DFT results

When Ti$_\text{Mn}$ (site 1 of 5) in tetragonal Mn$_{14}$FeCo intermetallic (P4/mmm) (1 out of 28) is calculated with DFT (r2SCAN) (remark: doubtful), the density of states N(E) averaged over approximately E$_F$ ± 0.4 eV is 0.740 states/eV per atom, the near-E$_F$ spin polarization is -24.60 %, the net spin magnetic moment per cell is 42.17 μ_B and the maximum atom-resolved spin moment is 4.029 μ_B.
When Cd substituting for W in WP2 (C2/m) (1 in 12) is calculated with PET-MAD-S 1.6 (machine-learned potential), the substitution energy is 2.91 eV.
When tetragonal Ti$_5$Fe$_4$Ga intermetallic (P4/mmm) is calculated with hybrid DFT (HSE06) (remark: doubtful: it includes the strain energy of another functional's geometry), the formation energy per atom is -0.06 eV/atom.
We ran DFT (r2SCAN) on cubic MgYIr$_4$ intermetallic (F-43m) and found that its density of states N(E) averaged over approximately E$_F$ ± 0.4 eV is 0.754 states/eV per atom.
We ran r2SCAN+rVV10 on B at the Zn position in ordered Mg0.5Zn0.5Sc2O4 (R3m, #160) (1 in every 4 substituted) and found that its substitution energy is 2.02 eV.
We ran DFT (r2SCAN) on the (10-10) face of hexagonal HfPtAl intermetallic (P-62m) (6.1-Å-thick slab) and found that its density of states N(E) averaged over approximately E$_F$ ± 0.2 eV is 0.836 states/eV per atom.
We ran DFT (r2SCAN) on a sheet of triclinic ZrSe$_2$Br$_2$ (P-1) (1-layer) and found that its CBM depth below vacuum is 4.39 eV.
When Nb$_\text{V}$ (site 2 of 2) in monoclinic vanadium tungsten molybdenum silicide V$_2$WMoSi$_8$ (P2/m) (1 out of 4) is calculated with BLYP (remark: doubtful: it includes the strain energy of another functional's geometry), the substitution energy is -0.10 eV.